{"formula": "nonpolar o-phase (Pbcn) ZrO2 (010) film with 6 layers of metal ions and vacuum on both sides", "case": "indexing cell 5.0 Å × 5.6 Å × 5.2 Å, H2O uptake of 2 per 26 Å² per side", "xc": "r²SCAN on r²SCAN+rVV10 geometries", "remark": "the same calculation in r2SCAN+rVV10 missed its lab check; the Pbcn crystal isn't quite a minimum; it may have no barrier to the lower form; only metastable", "surface energy γ (mean of both faces, relative to the crystal and free H2O at 0 K) [J m-2]": -0.1}
{"formula": "a free-standing (110) film of 4 cation layers cut from α-PbO2-type (Pbcn) SnO2", "case": "indexed on a 4.7 × 5.7 × 5.2 Å cell, with 2 HF taken up on each face per 39 Å² cell", "xc": "r²SCAN on r²SCAN+rVV10 geometries", "remark": "not checked against measurements", "surface energy γ (mean of both faces, relative to the crystal and free HF at 0 K) [J m-2]": -0.4, "energy relative to bulk rutile (P42/mnm) and isolated HF at 0 K [meV per cation]": -80.7, "E_rel of the parent bulk (ref. bulk rutile, P42/mnm) [meV per cation]": 50.4, "[E(slab + n HF) − E(bare slab) − n E(HF)]/n [eV]": -2.350}
{"formula": "t-Hf0.5Zr0.5O2 (001) slab in vacuum (P42/nmc, 6 cation layers)", "case": "1 peroxo-type O adatom(s) per 26 Å² surface cell on each side, layer-by-layer Hf/Zr ordering, indices of the 3.6 × 3.6 × 5.2 Å bulk cell", "xc": "PBEsol on r²SCAN+rVV10 geometries", "remark": "not checked against measurements; it may have no barrier to the lower form; only metastable", "surface energy γ (mean of both faces, relative to the crystal and free O2 at 0 K) [J m-2]": 1.3, "energy with respect to the bulk monoclinic (P21/c) phase and isolated O2 at 0 K [meV per cation]": 462.4, "size of the vacuum-level shift from one face to the other [eV]": 0.00}
{"formula": "unsupported (010) nanosheet comprising 4 cationic layers of orthorhombic Pca21-HfO2", "case": "c as the polar axis, 2 O removed from each side per 26 Å² cell, 2 F added for every O removed", "xc": "HSE06 on r²SCAN+rVV10 geometries", "remark": "not checked against measurements; it may have no barrier to the lower form; only metastable", "surface energy γ (mean of both faces, relative to the crystal and free HF and H2O at 0 K) [J m-2]": -0.9, "relative energy ΔE with the bulk m-phase (P21/c) and isolated HF and H2O at 0 K as reference states [meV per cation]": -309.3}
{"formula": "cobalt", "sg": "Fm-3m, #225", "case": "(557) surface plane, vicinal to (111), no surface reconstruction", "experimental value": "Co (Fm-3m): mean surface energy = 2.282 J/m² (high temperature, near melting point)", "xc": "GGA-PBEsol", "remark": "not checked against measurements", "surface energy γ [J m-2]": 2.7}
{"formula": "W", "sg": "Im-3m", "case": "(312) surface, unreconstructed, vicinal to (211)", "experimental value": "W (Im-3m): mean surface energy = 2.9 J/m² (crystal-vapour)", "xc": "GGA-PBEsol", "remark": "not checked against measurements", "surface energy γ [J m-2]": 3.9}
{"formula": "nickel disilicide", "case": "(375) surface plane, structure: fluorite (C1), reconstruction: none, vicinal to: (111), terrace termination: full Si-Ni-Si layer, edge termination: third lowest in PBEsol energy at mid-range μ, least coordinated atom: Ni (CN 4), Si deficiency relative to bulk and terraces: 1 per period", "xc": "r²SCAN+rVV10 on rescaled PBEsol geometries", "remark": "not checked against measurements", "surface energy γ (chemical potentials midway between the pure elements' limits) [J m-2]": 1.6}